First-principles data

intermetallic Fe5Co4Pt (space group P4/mmm, #123) / PBEsol / density 10.29 g/cm³ / mean distance to the nearest neighbour 2.440 Å / lattice constant a 2.753 Å / lattice constant c 15.12 Å / mean distance from the Pt site to its 8 nearest neighbours 2.655 Å
CoNiZrSi2 (space group F222) / r²SCAN / density 6.566 g/cm³ / mean distance to the nearest neighbour 2.358 Å / lattice constant a 5.243 Å / lattice constant b 9.700 Å / lattice constant c 15.82 Å / mean distance from the Ni site to its 8 nearest neighbours 2.442 Å
Mn2C (space group Pnnm) / r²SCAN / density 6.354 g/cm³ / mean distance to the nearest neighbour 1.974 Å / lattice constant a 4.612 Å / lattice constant b 4.719 Å / lattice constant c 2.927 Å / mean distance from the Mn site to its 3 nearest neighbours 1.976 Å
Ca2HfTiO6 (space group P4/mbm) / HSE06 / density 5.569 g/cm³ / mean distance to the nearest neighbour 2.070 Å / lattice constant a 5.502 Å / lattice constant c 7.931 Å